Calculated properties

4H-SiC, Si self-interstitial (Si_{i}), ground-state configuration in each charge state; r²SCAN (remark: not checked against measurements); relaxation volume of the defect with charge +2, electron chemical potential at the VBM 11.9 Å3; ΔV_rel (q = +2, EF = EC) 12.6 Å3; dE_f/dε_∥ ((001) biaxial strain, tension positive, charge state +2, EF = E_VBM) -293 meV/%; dE_f/dε (uniaxial stress ∥ [100], tensile ε > 0, q = +2, EF = E_VBM) -117 meV/%
BN (F-43m), interstitial Ru, in the lowest form on its migration path; HSE06 (remark: not checked against measurements); relaxation volume of the defect with charge +2, electron chemical potential at the VBM 21.9 Å3; ΔV_rel (q = +2, EF = EC) 23.0 Å3
α-quartz SiO2, O vacancy paired with N at the O position (V_{O}–N_{O}), ground-state configuration along the migration path; HSE06 (remark: a rival form or path lies close; not checked against measurements); relaxation volume of the defect with charge -1, electron chemical potential at the VBM -2.5 Å3; ΔV_rel (q = -1, EF = EC) -19.3 Å3
Al (Fm-3m), Pt on Al's site next to a vacancy of Al, in the lowest form on its migration path; RPBE (remark: the same calculation in PBEsol missed its lab check); V_rel -11.4 Å3
monoclinic HfO2 (P21/c), interstitial Ir, in its lowest form at each charge; r²SCAN (remark: not checked against measurements); relaxation volume of the defect with charge +1, electron chemical potential at the VBM 12.5 Å3; ΔV_rel (q = +1, EF = EC) 13.4 Å3; dE_f/dε_∥ ((001) biaxial strain, tension positive, charge state +1, EF = E_VBM) -251 meV/%; dE_f/dε (uniaxial stress ∥ [100], tensile ε > 0, q = +1, EF = E_VBM) -164 meV/%
Al5W (P6_322), Al self-interstitial (Al_{i}), two Al atoms sharing one Al site (split interstitial), lowest in energy of those found; r²SCAN; relaxation volume in a 216-site supercell 21.9 Å3
hexagonal La2O3 (P-3m1), Cr on La's site, in its lowest form at each charge; r²SCAN (remark: not checked against measurements); relaxation volume of the defect with charge 0 -4.3 Å3
rock salt TiN, Ti vacancy paired with Cu at the Ti position (V_{Ti}–Cu_{Ti}), ground-state configuration along the migration path; PBEsol (remark: a rival form or path lies close; not checked against measurements); V_rel -2.7 Å3
Ru (P6_3/mmc), substitutional Ge dopant (Ge_{Ru}); r²SCAN; relaxation volume in a 216-site supercell 1.0 Å3; separation between the defect atom and its nearest Ru neighbour 2.67 Å; Q_Bader(Ge), defect atom 0.18 e
V2AlC (P6_3/mmc), interstitial H (H_{i}), other low-energy H position, 3 Al + 2 V coordination, distance to nearest ideal Al site 1.67 Å; r²SCAN (remark: rough, from a coarse k-mesh); V_rel 1.0 Å3
2H-AlN, S at the N position (S_{N}), ground-state configuration in each charge state; r²SCAN (remark: not checked against measurements); relaxation volume of the defect with charge +1, electron chemical potential at the VBM 12.4 Å3; ΔV_rel (q = +1, EF = EC) 19.2 Å3; dE_f/dε_∥ ((001) biaxial strain, tension positive, charge state +1, EF = E_VBM) -148 meV/%; dE_f/dε (uniaxial stress ∥ [100], tensile ε > 0, q = +1, EF = E_VBM) -53 meV/%
zinc blende SiGe (F-43m), interstitial H paired with interstitial H (H_{i}–H_{i}), ordered alloy, ground-state structure in each charge state; r²SCAN (remark: not checked against measurements); relaxation volume of the defect with charge 0 5.5 Å3; minimum dE_f/dε over defect orientations for biaxial tensile strain in the (001) plane, charge state 0 -42 meV/%; largest (most positive or least negative) strain derivative of the formation energy among defect orientations, (001) biaxial tension, q = 0 -35 meV/%; dE_f/dε for uniaxial stress ∥ [110] (ε > 0 in tension, q = 0, min. over orientations) -20 meV/%; dE_f/dε for uniaxial stress ∥ [110] (ε > 0 in tension, q = 0, max. over orientations) -17 meV/%
sphalerite (ZnS), Ge at the Zn position (Ge_{Zn}), ground-state configuration in each charge state; HSE06 (remark: not checked against measurements); relaxation volume of the defect with charge +1, electron chemical potential at the VBM 10.1 Å3; ΔV_rel (q = +1, EF = EC) 20.3 Å3; dE_f/dε_∥ ((001) biaxial strain, tension positive, charge state +1, EF = E_VBM) -39 meV/%; dE_f/dε (uniaxial stress ∥ [110], tensile ε > 0, q = +1, EF = E_VBM) -20 meV/%
cubic TaC, Si at the Ta position (Si_{Ta}); r²SCAN (remark: not checked against measurements); V_rel -3.4 Å3; formation energy sensitivity to equibiaxial tensile strain in the (001) plane, ∂E_form/∂ε 118 meV/%; formation energy change per unit tensile strain under [100] uniaxial stress 50 meV/%
HfZrO4 (Pc), C at the O position (C_{O}), ordered alloy, ground-state structure in each charge state; r²SCAN (remark: not checked against measurements); relaxation volume of the defect with charge +2, electron chemical potential at the VBM 5.2 Å3; ΔV_rel (q = +2, EF = EC) 9.4 Å3; dE_f/dε_∥ ((001) biaxial strain, tension positive, charge state +2, EF = E_VBM) -28 meV/%; dE_f/dε (uniaxial stress ∥ [100], tensile ε > 0, q = +2, EF = E_VBM) 0 meV/%
B4 ZnO, Mo at the Zn position (Mo_{Zn}), ground-state configuration in each charge state; HSE06 (remark: not checked against measurements); relaxation volume of the defect with charge +3, electron chemical potential at the VBM 17.9 Å3; ΔV_rel (q = +3, EF = EC) 25.7 Å3; dE_f/dε_∥ ((001) biaxial strain, tension positive, charge state +3, EF = E_VBM) -260 meV/%; dE_f/dε for uniaxial stress ∥ [100] (ε > 0 in tension, q = +3, EF = E_VBM, min. over orientations) -74 meV/%; upper limit over orientations of the formation energy vs. tensile strain slope, uniaxial stress along [100], charge +3, Fermi energy at the valence band edge -71 meV/%
anatase (TiO2), Co at the Ti position (Co_{Ti}), ground-state configuration in each charge state; HSE06 (remark: not checked against measurements); relaxation volume of the defect with charge -2, electron chemical potential at the VBM 4.4 Å3; ΔV_rel (q = -2, EF = EC) 4.8 Å3
cubic In2O3, C at the O position paired with C at the O position (C_{O}–C_{O}), ground-state configuration in each charge state; HSE06 (remark: not checked against measurements); relaxation volume of the defect with charge +4, electron chemical potential at the VBM 22.9 Å3; ΔV_rel (q = +4, EF = EC) 46.6 Å3; biaxial strain coefficient of the defect formation energy ((001) plane, tensile positive), lowest value over all orientations, charge state +4, Fermi energy at the valence-band edge -262 meV/%; biaxial strain coefficient of the defect formation energy ((001) plane, tensile positive), highest value over all orientations, charge state +4, Fermi energy at the valence-band edge -237 meV/%; dE_f/dε for uniaxial stress ∥ [110] (ε > 0 in tension, q = +4, EF = E_VBM, min. over orientations) -112 meV/%; upper limit over orientations of the formation energy vs. tensile strain slope, uniaxial stress along [110], charge +4, Fermi energy at the valence band edge -65 meV/%
diamond cubic Si (Fd-3m), interstitial Li paired with a substitutional In dopant (Li_{i}–In_{Si}), ground-state configuration in each charge state; r²SCAN; relaxation volume of the defect with charge 0 17.0 Å3; dE_f/dε for biaxial strain in the (001) plane, tension positive, q = 0 -130 meV/%; dE_f/dε for uniaxial stress ∥ [110] (ε > 0 in tension, q = 0, min. over orientations) -70 meV/%; dE_f/dε for uniaxial stress ∥ [110] (ε > 0 in tension, q = 0, max. over orientations) -52 meV/%
sapphire (Al2O3), O self-interstitial paired with Cl at the O position (O_{i}–Cl_{O}), ground-state configuration in each charge state; HSE06 (remark: not checked against measurements); relaxation volume of the defect with charge -1, electron chemical potential at the VBM 21.5 Å3; ΔV_rel (q = -1, EF = EC) 13.3 Å3; dE_f/dε_∥ ((001) biaxial strain, tension positive, charge state -1, EF = E_VBM) -672 meV/%; dE_f/dε for uniaxial stress ∥ [100] (ε > 0 in tension, q = -1, EF = E_VBM, min. over orientations) -241 meV/%; upper limit over orientations of the formation energy vs. tensile strain slope, uniaxial stress along [100], charge -1, Fermi energy at the valence band edge -229 meV/%
InGaZnO4 (P2/m), O self-interstitial (O_{i}), cation-ordered structure, lowest-energy configuration for each charge state; r²SCAN (remark: not checked against measurements); relaxation volume of the defect with charge +1, electron chemical potential at the VBM 13.4 Å3; ΔV_rel (q = +1, EF = EC) 16.5 Å3
β-Si3N4, Sb at the N position (Sb_{N}), ground-state configuration in each charge state; HSE06 (remark: not checked against measurements); relaxation volume of the defect with charge +2, electron chemical potential at the VBM 20.3 Å3; ΔV_rel (q = +2, EF = EC) 24.7 Å3; dE_f/dε_∥ ((001) biaxial strain, tension positive, charge state +2, EF = E_VBM) -848 meV/%; dE_f/dε (uniaxial stress ∥ [100], tensile ε > 0, q = +2, EF = E_VBM) -245 meV/%
Al2La (Fd-3m), Al self-interstitial (Al_{i}), interstitial void site, not a split interstitial, lowest-energy configuration found; r²SCAN; relaxation volume in a 96-site supercell 38.7 Å3
cuprite (Cu2O), interstitial H paired with Cl at the O position (H_{i}–Cl_{O}), ground-state configuration in each charge state; HSEsol (remark: not checked against measurements); relaxation volume of the defect with charge -1, electron chemical potential at the VBM -1.5 Å3; ΔV_rel (q = -1, EF = EC) -5.2 Å3